## As1 P1 Si1 Zn1 (I212121)
r2SCAN results
mean Bader basin volume V_Bader of Zn: 14.9 Å3
mean Bader basin volume V_Bader of Si: 10.9 Å3
mean Bader basin volume V_Bader of As: 27.9 Å3
mean Bader basin volume V_Bader of P: 27.0 Å3

## ordered Cs1.5K0.5ThTe3 (C2/m)
r2SCAN+rVV10 results
mean Bader basin volume V_Bader of Cs: 41.6 Å3
mean Bader basin volume V_Bader of K: 22.4 Å3
mean Bader basin volume V_Bader of Th: 24.8 Å3
mean Bader basin volume V_Bader of Te: 53.6 Å3

## La3Ni3Zn (Cmcm)
r2SCAN results
mean Bader basin volume V_Bader of La: 23.6 Å3
mean Bader basin volume V_Bader of Ni: 19.2 Å3
mean Bader basin volume V_Bader of Zn: 18.7 Å3

## Sc3Zn3O (scandium zinc oxide) (Fd-3m)
r2SCAN results
mean Bader basin volume V_Bader of Sc: 11.7 Å3
mean Bader basin volume V_Bader of Zn: 19.2 Å3
mean Bader basin volume V_Bader of O: 12.3 Å3

## Zr-Cr compound Zr5Cr (C2/m)
r2SCAN results
mean Bader basin volume V_Bader of Zr: 21.9 Å3
mean Bader basin volume V_Bader of Cr: 22.9 Å3

## C1 Ga2 N1 V4 (P-3m1)
r2SCAN results
mean Bader basin volume V_Bader of V: 9.5 Å3
mean Bader basin volume V_Bader of Ga: 17.6 Å3
mean Bader basin volume V_Bader of C: 10.4 Å3
mean Bader basin volume V_Bader of N: 9.6 Å3

## NpO(SO4) (C2/c)
r2SCAN+U results
mean Bader basin volume V_Bader of Np: 17.6 Å3
mean Bader basin volume V_Bader of S: 3.5 Å3
mean Bader basin volume V_Bader of O: 18.0 Å3

## Sc7S (scandium sulfide) (Cmcm)
r2SCAN results
mean Bader basin volume V_Bader of Sc: 20.0 Å3
mean Bader basin volume V_Bader of S: 25.6 Å3

## O7 P2 Sn1 Zn1 (P-1)
r2SCAN results
mean Bader basin volume V_Bader of Zn: 11.4 Å3
mean Bader basin volume V_Bader of Sn: 23.5 Å3
mean Bader basin volume V_Bader of P: 2.8 Å3
mean Bader basin volume V_Bader of O: 16.0 Å3

## K2Hf2O5 (Pnna)
r2SCAN results
mean Bader basin volume V_Bader of K: 18.5 Å3
mean Bader basin volume V_Bader of Hf: 10.3 Å3
mean Bader basin volume V_Bader of O: 15.5 Å3

## Tb3FeAlS7 (terbium iron aluminum sulfide) (P63)
r2SCAN results
mean Bader basin volume V_Bader of Tb: 16.1 Å3
mean Bader basin volume V_Bader of Fe: 10.6 Å3
mean Bader basin volume V_Bader of Al: 4.9 Å3
mean Bader basin volume V_Bader of S: 26.2 Å3

## germanium (P42/mnm)
r2SCAN results
mean Bader basin volume V_Bader of Ge: 24.9 Å3

## ErAgW2O8 (erbium silver tungsten oxide) (C2/m)
r2SCAN results
mean Bader basin volume V_Bader of Ag: 18.5 Å3
mean Bader basin volume V_Bader of Er: 12.2 Å3
mean Bader basin volume V_Bader of W: 9.0 Å3
mean Bader basin volume V_Bader of O: 12.6 Å3

## W-Ru-Ir compound W2Ru3Ir3 (Pm)
r2SCAN results
mean Bader basin volume V_Bader of W: 12.5 Å3
mean Bader basin volume V_Bader of Ru: 13.7 Å3
mean Bader basin volume V_Bader of Ir: 15.9 Å3

## Hf1 O6 Sb2 Tl2 (C2/m)
r2SCAN+rVV10 results
mean Bader basin volume V_Bader of Tl: 27.0 Å3
mean Bader basin volume V_Bader of Hf: 10.1 Å3
mean Bader basin volume V_Bader of Sb: 19.6 Å3
mean Bader basin volume V_Bader of O: 14.6 Å3

## NiCrCl6 (P-31m)
r2SCAN+U+rVV10 results
mean Bader basin volume V_Bader of Ni: 9.3 Å3
mean Bader basin volume V_Bader of Cr: 8.7 Å3
mean Bader basin volume V_Bader of Cl: 26.7 Å3